Calculated properties

Task: estimate the revPBE+D3 result for ordered Al1.5Ga0.5CO in Pm (remark: doubtful: it includes the strain energy of another functional's geometry).
Answer: energy of mixing from Ga2CO and Al2CO in the R3m structure -2.864 meV/atom